Simulation summary

HISS run on a Ge dangling bond (backed by two Si and one Ge) with added OH near the interface of SiO2 on relaxed Si0.25Ge0.75(001), 0.9 Å into the Si0.25Ge0.75 from interface 1 (remark: one site in one model; the site was built around H, so may be tight; a lower structure may be missing; not checked against measurements) finished: ΔE of passivation with O₂ and H₂ molecular references at EF = E_midgap(Si₀.₂₅Ge₀.₇₅), negative = exothermic = -3.64 eV, ΔE_pass for H₂O → 1/2 H₂ passivation (exothermic < 0), EF at midgap of Si₀.₂₅Ge₀.₇₅ = -0.88 eV
HSE06 run on Si₂N₂O on (001)-oriented Si, Si dangling bond (backed by three Si, a centre of the Pb family) with added OH near the interface, 0.9 Å from interface 1 on the Si side (remark: one site in one model; the site was built around H, so may be tight; a lower structure may be missing; its depth differs with its charge; not checked against measurements) finished: E_pass with O₂ and H₂ molecules, EF at midgap of Si, negative means exothermic = -3.74 eV, energy of the passivation reaction consuming H₂O and liberating 1/2 H₂, for a Fermi level in the middle of the Si gap (negative values exothermic) = -1.12 eV
HISS run on OH-treated Ga dangling bond (N3 back-bonded) near the SiO₂/GaN interface on the polar faces, depth 0.7 Å in the GaN, Ga-polar (0001) face against SiO₂, interface 1 (remark: one site in one model; the site was built around H, so may be tight; a lower structure may be missing; the passivant also bonds to other atoms; its depth differs with its charge; not checked against measurements) finished: ΔE of passivation with O₂ and H₂ molecular references at EF = E_midgap(GaN), negative = exothermic = -2.98 eV, ΔE_pass for H₂O → 1/2 H₂ passivation (exothermic < 0), EF at midgap of GaN = -0.22 eV